Computed values

At the optPBE-vdW level, YMnFeSi2 (yttrium manganese iron silicide) (space group C2, No. 5) shows a density of states within about 0.4 eV of the Fermi level of 0.761 states/eV per atom, a spin polarisation near the Fermi level of -31.76 % and a largest spin moment on one atom of 1.909 μB. According to DFT (r2SCAN), intermetallic Ba2In7Sn (space group P-4m2, No. 115) has a volume of 30.7 Å³ per atom. At the DFT (r2SCAN) level, PtPdNi2SiGe3 (space group Pm) shows a shortest distance from Ge to its first shell of neighbours of 2.323 Å and a longest distance from Ge to its first shell of neighbours of 2.771 Å. At the DFT-PBEsol level, CuBiTe3 (space group Cmc21) shows a lowest optical phonon at the zone centre (negative if imaginary) of 15.33 cm⁻¹. At the r²SCAN+D3(BJ) level, Zr2TiSe3Te3 (space group P3m1, No. 156) (at 4.5 GPa) shows a density of states within about 0.2 eV of the Fermi level of 0.274 states/eV per atom. At the HSE03 level, ordered W0.25Mo0.75Se0.75Te1.25 (space group P3m1, No. 156) ((0001) plane strained biaxially by +1.5%) shows a theoretical band gap of 0.23 eV. According to DFT (r2SCAN), NbIr2Fe (space group Cmcm) has a magnetic moment of 0.40 μB per atom. According to DFT-PBEsol, Ga5P3Se3 (space group Pmm2, No. 25) has a theoretical band gap of 0.63 eV. According to rVV10, C12H4F4Cl2Se2 (space group P-1) (remark: doubtful: the cell isn't fully relaxed; without LO-TO splitting) has a highest zone-center phonon of 3102 cm⁻¹. According to hybrid DFT (HSE06), Ti2Fe2RhPtAl2 (space group P-4m2, No. 115) (remark: doubtful) has a magnetic moment of 0.12 μB per atom. At the hybrid DFT (HSE06) level, LuSiNO2 (space group Imma, No. 74) (fixed LuTiNO2 cell) shows a theoretical smallest direct gap of 2.636 eV and a median energy of the optical transitions of 8.850 eV. At the r²SCAN+rVV10 level, Ge6TiTe8 (space group R-3) shows an electron effective mass of 0.68 electron masses. At the PET-MAD-S 1.6 (machine-learned potential) level, MoSn3S7Te (space group P3m1, No. 156) (remark: doubtful: it includes the strain energy of another functional's geometry) shows a formation energy of -0.42 eV per atom. At the PET-OMat-S (machine-learned potential) level, Ti2RuRhCo2Al2 (space group P-4m2, No. 115) shows a lowest optical phonon at the zone centre (negative if imaginary) of 156.5 cm⁻¹. At the PET-OMAD-S (machine-learned potential) level, intermetallic TaTcIrAl (space group P42/mmc, No. 131) shows a volume of 14.7 Å³ per atom. At the DFT-PBEsol level, intermetallic ScPdGa (space group P63/mmc, No. 194) shows a bulk modulus of 119 GPa. According to rev-vdW-DF2, WOBr2I2 (space group P1, No. 1) has a formation energy of -1.04 eV per atom. At the DFT (r2SCAN) level, Nb6C5N (space group P-31m, No. 162) ((0001) plane strained biaxially by -1.5%) shows a lattice constant a of 5.276 Å, a lattice constant c of 5.419 Å, a density of 8.027 g/cm³, a mean distance to the nearest neighbour of 2.214 Å, a shortest distance from C to its first shell of neighbours of 2.207 Å and a longest distance from C to its first shell of neighbours of 2.231 Å. According to DFT-PBEsol, SrVF6 (strontium vanadium fluoride) (space group Fm-3m, No. 225) has an elastic constant C44 of 6.45 GPa, a largest spin moment on one atom of 0.825 μB and a Poisson's ratio (Hill average) of 0.336. According to DFT-PBEsol, BaCaSr2Zn2Bi4 (space group Cm) (-1.5% biaxial strain in the (001) plane) has an energy relative to the unstrained cell of 2.699 meV/atom and a mean in-plane stress, positive in tension of -0.857 GPa. At the DFT (r2SCAN) level, intermetallic HfZn (space group P4/nmm, No. 129) shows a density of states within about 0.2 eV of the Fermi level of 0.577 states/eV per atom and a mean Fermi velocity of 4.076 10⁵ m/s. At the MACE-MPA-0 (machine-learned potential) level, intermetallic V2Mn3Au (space group P63/mmc, No. 194) shows a volume of 13.3 Å³ per atom. At the hybrid DFT (HSE06) level, Co2CuSi2 (cobalt copper silicide) (space group R3m, No. 160) shows a density of states within about 0.2 eV of the Fermi level of 0.223 states/eV per atom. At the DFT-PBEsol level, CsNaO8BrCl (space group R3m) shows a median energy of the optical transitions of 10.32 eV.